Simulation summary

Formula	Space group	Functional	Remark	Enthalpy of formation [eV atom⁻¹]
orthorhombic MoNi<sub>14</sub>V	Imm2, no. 44	PBEsol	-	-0.1
Zr6SiGe5	C2	MS2	doubtful: it includes the strain energy of another functional's geometry	-0.9
tetragonal Mo<sub>2</sub>RhTa<sub>3</sub>	P4/mmm, no. 123	LDA	doubtful: it includes the strain energy of another functional's geometry	-0.3
tetragonal Al<sub>3</sub>Rh<sub>2</sub>Ru	P4/mmm, no. 123	HSE06	doubtful: it includes the strain energy of another functional's geometry	-1.2